| Formula | Space group | Case | Method | Result |
|---|---|---|---|---|
| anatase (TiO2) | - | (110) face, 6.7 Å thin film | DFT-PBEsol | mean nearest-neighbour (NN) spacing 1.844 angstrom; height difference between the highest and lowest nuclei in the film 5.580 angstrom; minimum distance between any two atoms 1.784 angstrom |
| tetragonal Li-Bi compound LiBi | P4/mmm, no. 123 | (110) face, 11.8 Å thin film | DFT (r2SCAN) | mean nearest-neighbour (NN) spacing 3.118 angstrom; height difference between the highest and lowest nuclei in the film 9.401 angstrom; minimum distance between any two atoms 3.050 angstrom |
| hexagonal molybdenum nitride (MoN) | P63/mmc, no. 194 | (11-20) face, 5.6 Å thin film | DFT (LDA) | mean nearest-neighbour (NN) spacing 2.058 angstrom; height difference between the highest and lowest nuclei in the film 4.050 angstrom; minimum distance between any two atoms 2.042 angstrom |
| TiNbSi4 | Amm2 | (010) surface, 3.5 Å film | DFT-PBEsol | mean nearest-neighbour (NN) spacing 2.462 angstrom; height difference between the highest and lowest nuclei in the film 3.219 angstrom; minimum distance between any two atoms 2.364 angstrom |
| tetragonal ordered Ga0.5Al0.5P | P-4m2, no. 115 | (100) face, 9.7 Å thin film | DFT-PBE | mean nearest-neighbour (NN) spacing 2.359 angstrom; height difference between the highest and lowest nuclei in the film 8.179 angstrom; minimum distance between any two atoms 2.328 angstrom |
| beta-FeB | - | (001) face, 4.0 Å thin film | DFT-PBE | mean nearest-neighbour (NN) spacing 1.872 angstrom; height difference between the highest and lowest nuclei in the film 2.857 angstrom; minimum distance between any two atoms 1.674 angstrom |
| orthorhombic titanium tin sulfide (TiSnS4) | Imma, no. 74 | (110) face, 10.0 Å thin film | DFT-PBEsol | mean nearest-neighbour (NN) spacing 2.374 angstrom; height difference between the highest and lowest nuclei in the film 8.295 angstrom; minimum distance between any two atoms 2.274 angstrom |
| tetragonal tungsten titanium oxide (WTiO4) | I-4m2, no. 119 | (100) face, 7.9 Å thin film | DFT-PBE | mean nearest-neighbour (NN) spacing 1.902 angstrom; height difference between the highest and lowest nuclei in the film 6.864 angstrom; minimum distance between any two atoms 1.794 angstrom |
| tetragonal strontium nickel germanide (SrNi2Ge2) | I4/mmm, no. 139 | (101) face, 11.5 Å thin film | DFT-PBEsol | mean nearest-neighbour (NN) spacing 2.447 angstrom; height difference between the highest and lowest nuclei in the film 10.49 angstrom; minimum distance between any two atoms 2.247 angstrom |
| orthorhombic Co-Cu compound Co2Cu3 | Immm, no. 71 | (001) face, 18.4 Å thin film | DFT-PBEsol | mean nearest-neighbour (NN) spacing 2.411 angstrom; height difference between the highest and lowest nuclei in the film 17.07 angstrom; minimum distance between any two atoms 2.337 angstrom |
| cubic sodium sulfide (Na2S) | Fm-3m, no. 225 | (110) face, 15.8 Å thin film | DFT (LDA) | mean nearest-neighbour (NN) spacing 2.730 angstrom; height difference between the highest and lowest nuclei in the film 13.45 angstrom; minimum distance between any two atoms 2.692 angstrom |
| rhombohedral indium sulfide (InS) | R3m, no. 160 | freestanding sheet, 1 ML | PBE+D3(BJ) | mean nearest-neighbour (NN) spacing 2.538 angstrom; thickness between the outermost atoms 5.198 angstrom; lattice constant a 3.876 angstrom |
| Zr2SSe3 | Cm | sheet, 2 layers | r²SCAN+D3(BJ) | mean nearest-neighbour (NN) spacing 2.625 angstrom; thickness between the outermost atoms 9.313 angstrom; average spacing between adjacent layers 6.133 angstrom |
| L10 PtFe | P4/mmm, no. 123 | (101) face, 6.5 Å thin film | DFT-PBEsol | mean nearest-neighbour (NN) spacing 2.609 angstrom; height difference between the highest and lowest nuclei in the film 4.292 angstrom; minimum distance between any two atoms 2.607 angstrom |
| FeB-type HfSi | - | (100) face, 13.7 Å thin film | DFT (r2SCAN) | mean nearest-neighbour (NN) spacing 2.553 angstrom; height difference between the highest and lowest nuclei in the film 12.07 angstrom; minimum distance between any two atoms 2.422 angstrom |
| hexagonal sodium niobium selenide (NaNbSe2) | P63/mmc, no. 194 | (11-20) face, 5.3 Å thin film | DFT-PBEsol | mean nearest-neighbour (NN) spacing 2.609 angstrom; height difference between the highest and lowest nuclei in the film 3.960 angstrom; minimum distance between any two atoms 2.452 angstrom |
| W2Mo | Fmmm | (001) surface, 6.7 Å film | DFT-PBE | mean nearest-neighbour (NN) spacing 2.688 angstrom; height difference between the highest and lowest nuclei in the film 4.338 angstrom; minimum distance between any two atoms 2.688 angstrom |
| orthorhombic LiSi2N3 | Cmc21, no. 36 | (110) face, 13.7 Å thin film | DFT (LDA) | mean nearest-neighbour (NN) spacing 1.741 angstrom; height difference between the highest and lowest nuclei in the film 12.30 angstrom; minimum distance between any two atoms 1.635 angstrom |
| Co2ZrSi2 | I4/mmm | (100) surface, 3.7 Å film | DFT-PBEsol | mean nearest-neighbour (NN) spacing 2.309 angstrom; height difference between the highest and lowest nuclei in the film 2.460 angstrom; minimum distance between any two atoms 2.214 angstrom |
| monoclinic MoReS2Se2 | C2/m, no. 12 | freestanding sheet, 1 ML | PBE+D3(BJ) | mean nearest-neighbour (NN) spacing 2.431 angstrom; thickness between the outermost atoms 3.453 angstrom; lattice constant a 3.148 angstrom; b-axis lattice constant 5.574 angstrom |
| tetragonal nickel boride (Ni2B) | I4/mcm, no. 140 | (101) face, 4.8 Å thin film | DFT-PBEsol | mean nearest-neighbour (NN) spacing 2.032 angstrom; height difference between the highest and lowest nuclei in the film 3.498 angstrom; minimum distance between any two atoms 2.027 angstrom |
| Ta2NbC3 | P-3m1 | (10-10) surface, 5.5 Å film | DFT-PBE | mean nearest-neighbour (NN) spacing 2.049 angstrom; height difference between the highest and lowest nuclei in the film 4.319 angstrom; minimum distance between any two atoms 2.015 angstrom |
| Mn2NiZn | P4/mmm | (110) surface, 8.2 Å film | DFT-PBEsol | mean nearest-neighbour (NN) spacing 2.457 angstrom; height difference between the highest and lowest nuclei in the film 6.301 angstrom; minimum distance between any two atoms 2.363 angstrom |
| rhombohedral Rh-Pt compound RhPt | R-3m, no. 166 | (11-20) face, 8.3 Å thin film | DFT-PBE | mean nearest-neighbour (NN) spacing 2.653 angstrom; height difference between the highest and lowest nuclei in the film 6.775 angstrom; minimum distance between any two atoms 2.602 angstrom |